TaAgAl2 (space group P4/mmm, tetragonal) was studied in rSCAN, where its E_f equals -0.16 eV atom⁻¹.